crystal & space group & system & method & atomic volume [Å³/atom] \\
\hline
Co2Pd2RuSi10 & No. 107 & pressure: 12 GPa & GGA-PBE & 14 \\
MoS2Se2W & No. 6 & ε_biax = -1% in the (001) plane & PBE+D3(BJ) & 18 \\